Calculated properties

Formula, Space group, Functional, Remark, E_f [eV atom⁻¹]
Zn₂Al₂O₅, P6₃/mmc, revPBE, doubtful: it includes the strain energy of another functional's geometry, -2.13